Simulation summary

1. CaSO4·2H2O [C2/c], n-type carriers: r²SCAN + spin-orbit coupling thermopower at 600 K for a doping level of 1e+18 cm⁻³ -505 μV/K, thermopower at 600 K for a doping level of 1e+19 cm⁻³ -310 μV/K, thermopower at 600 K for a doping level of 1e+20 cm⁻³ -133 μV/K
2. paradamite (Zn2(AsO4)(OH)), n-type carriers: HSE06 + spin-orbit coupling thermopower at 600 K for a doping level of 1e+18 cm⁻³ -456 μV/K, thermopower at 600 K for a doping level of 1e+19 cm⁻³ -262 μV/K, thermopower at 600 K for a doping level of 1e+20 cm⁻³ -98 μV/K
3. AgAsS [Pnma], p-type conduction: HSE06 + spin-orbit coupling thermopower at 600 K for a doping level of 1e+18 cm⁻³ 462 μV/K, thermopower at 600 K for a doping level of 1e+19 cm⁻³ 291 μV/K, thermopower at 600 K for a doping level of 1e+20 cm⁻³ 127 μV/K, thermopower at 600 K for a doping level of 1e+21 cm⁻³ 75 μV/K
4. YZnInSe3 [Cmcm], holes: r²SCAN + spin-orbit coupling thermopower at 600 K for a doping level of 1e+18 cm⁻³ 592 μV/K, thermopower at 600 K for a doping level of 1e+19 cm⁻³ 394 μV/K, thermopower at 600 K for a doping level of 1e+20 cm⁻³ 202 μV/K, thermopower at 600 K for a doping level of 1e+21 cm⁻³ 53 μV/K
5. Cu2Al2TeSe3 [C2], holes: HSE06 + spin-orbit coupling thermopower at 600 K for a doping level of 1e+18 cm⁻³ 625 μV/K, thermopower at 600 K for a doping level of 1e+19 cm⁻³ 429 μV/K, thermopower at 600 K for a doping level of 1e+20 cm⁻³ 250 μV/K, thermopower at 600 K for a doping level of 1e+21 cm⁻³ 120 μV/K
6. CuAlCOCl4 [P-1], p-type conduction: HSE06 + spin-orbit coupling (remark: The holes are so heavy that they may hop rather than move in bands, which the calculation assumes) thermopower at 600 K for a doping level of 1e+18 cm⁻³ 803 μV/K, thermopower at 600 K for a doping level of 1e+19 cm⁻³ 605 μV/K, thermopower at 600 K for a doping level of 1e+20 cm⁻³ 406 μV/K, thermopower at 600 K for a doping level of 1e+21 cm⁻³ 206 μV/K
7. K2Zr(BO3)2 [R-3m], p-type conduction: r²SCAN + spin-orbit coupling thermopower at 600 K for a doping level of 1e+18 cm⁻³ 693 μV/K, thermopower at 600 K for a doping level of 1e+19 cm⁻³ 494 μV/K, thermopower at 600 K for a doping level of 1e+20 cm⁻³ 297 μV/K, thermopower at 600 K for a doping level of 1e+21 cm⁻³ 108 μV/K
8. Pb3Mg3(TeO6)(PO4)2 [P321], electrons: HSE06 + spin-orbit coupling thermopower at 600 K for a doping level of 1e+18 cm⁻³ -515 μV/K, thermopower at 600 K for a doping level of 1e+19 cm⁻³ -319 μV/K, thermopower at 600 K for a doping level of 1e+20 cm⁻³ -140 μV/K, thermopower at 600 K for a doping level of 1e+21 cm⁻³ -28 μV/K
9. Ba5Bi2O2 [C2/m], n-type carriers: HSE06 + spin-orbit coupling thermopower at 600 K for a doping level of 1e+18 cm⁻³ -616 μV/K, thermopower at 600 K for a doping level of 1e+19 cm⁻³ -419 μV/K, thermopower at 600 K for a doping level of 1e+20 cm⁻³ -231 μV/K, thermopower at 600 K for a doping level of 1e+21 cm⁻³ -90 μV/K
10. SrGeTeO6 [P312], n-type carriers: r²SCAN + spin-orbit coupling thermopower at 600 K for a doping level of 1e+18 cm⁻³ -492 μV/K, thermopower at 600 K for a doping level of 1e+19 cm⁻³ -296 μV/K, thermopower at 600 K for a doping level of 1e+20 cm⁻³ -124 μV/K
11. LaHBr2 [P63/mmc], p-type conduction: r²SCAN + spin-orbit coupling thermopower at 600 K for a doping level of 1e+18 cm⁻³ 767 μV/K, thermopower at 600 K for a doping level of 1e+19 cm⁻³ 569 μV/K, thermopower at 600 K for a doping level of 1e+20 cm⁻³ 371 μV/K, thermopower at 600 K for a doping level of 1e+21 cm⁻³ 175 μV/K
12. Y2GeNbN5 [Cmc21], p-type conduction: r²SCAN + spin-orbit coupling (remark: The undoped crystal's own electrons and holes change the coefficient by 10 μV/K or more up to 10¹⁸ per cm³ at 600 K and up to 10¹⁹ at 900 K, and the second set's often at heavier doping and lower temperature too. Those values, of which some even have their sign reversed, hang on the gap, and on giving electrons and holes the same relaxation time. r2SCAN usually makes a gap too narrow. HSE06 gives these bands a gap of 1.09 eV) thermopower at 600 K for a doping level of 1e+18 cm⁻³ 518 μV/K, thermopower at 600 K for a doping level of 1e+19 cm⁻³ 401 μV/K, thermopower at 600 K for a doping level of 1e+20 cm⁻³ 219 μV/K, thermopower at 600 K for a doping level of 1e+21 cm⁻³ 92 μV/K
13. α-yttrium sulfide fluoride, n-type carriers: HSE06 + spin-orbit coupling thermopower at 600 K for a doping level of 1e+18 cm⁻³ -475 μV/K, thermopower at 600 K for a doping level of 1e+19 cm⁻³ -280 μV/K, thermopower at 600 K for a doping level of 1e+20 cm⁻³ -110 μV/K
14. Zn2GaAsO6 [C2/c], p-type conduction: r²SCAN + spin-orbit coupling thermopower at 600 K for a doping level of 1e+18 cm⁻³ 846 μV/K, thermopower at 600 K for a doping level of 1e+19 cm⁻³ 648 μV/K, thermopower at 600 K for a doping level of 1e+20 cm⁻³ 450 μV/K, thermopower at 600 K for a doping level of 1e+21 cm⁻³ 253 μV/K
15. CuGaS2 [Pmn21], holes: HSE06 + spin-orbit coupling thermopower at 600 K for a doping level of 1e+18 cm⁻³ 586 μV/K, thermopower at 600 K for a doping level of 1e+19 cm⁻³ 390 μV/K, thermopower at 600 K for a doping level of 1e+20 cm⁻³ 196 μV/K, thermopower at 600 K for a doping level of 1e+21 cm⁻³ 40 μV/K
16. HfTi2O6 [C2/m], holes: HSE06 + spin-orbit coupling thermopower at 600 K for a doping level of 1e+18 cm⁻³ 815 μV/K, thermopower at 600 K for a doping level of 1e+19 cm⁻³ 617 μV/K, thermopower at 600 K for a doping level of 1e+20 cm⁻³ 421 μV/K, thermopower at 600 K for a doping level of 1e+21 cm⁻³ 239 μV/K